Computed values

Compound & System & Functional & Remark & Result \\
\hline
α-GaN & N vacancy, charge +1 & r2SCAN + T-matrix & not checked against measurements; the defect's scattering is probably a little low; a charged defect's resonance can depend on the cell's size; a lower structure may have been missed; this charge state may not be the stable one & frequency of the lowest phonon-scattering resonance, sharp or broad, determined from scattering phase shifts 2.5 THz \\
hydroxylated MgO(111), with 13.1 bridging OH per nm² & band of the umbrella of CH3 bonded to N (6 modes per cell) at the reacting site after the step O-H* + Hf(NMe2)4 → O-Hf(NMe2)3* + HNMe2, 0.9 nm² cell & GGA-PBEsol & such values missed their lab check in r2SCAN+rVV10; the product may have lower forms & intensity-weighted harmonic frequency ΣI_iω_i/ΣI_i 1363 cm^-1 \\
monoclinic ZrO$_2$ & Zn$_{\mathrm{Zr}}$ defect, net spin 2 μB at charge +2 and 1 μB at charge +1 & HSE & the same atoms are lower as another defect; one charge is never the lowest (negative U) & mass-weighted atomic displacement between the relaxed +2 and +1 charge states 3.45 amu^½ Å; maximum atomic displacement between charge states +2 and +1 0.33 Å \\
an Al vacancy near the interface of pseudomorphic Al0.25Ga0.75N on GaN(0001) & 6.1 Å into the Al0.25Ga0.75N from interface 2, the N face, (000-1), of GaN against Al0.25Ga0.75N, at a site bonded to 4 N & TASK & one site in one model; not converged with the cell's size; the same calculation in HSE06 missed its lab check & (-2/-3) charge transition level above the VBM of GaN 1.60 eV \\